{"formula": "ZrFeGe₃", "sg": "Pbcm, orthorhombic", "xc": "DFT (r2SCAN)", "4p orbital population per Ge atom (occupied states)": 2.8, "barycentre of the filled part of the Ge 4p band referenced to the Fermi energy [eV]": -3.32}